Formula & Symmetry & System & Method & Electronic density of states near the Fermi level (within about 0.4 eV) [states/eV per atom] \\
\hline
ordered Sn0.25Ge1.75C & P3m1, No. 156 & +1% strain along the [11-20] axis, no transverse cell relaxation & AM05 & 0.144 \\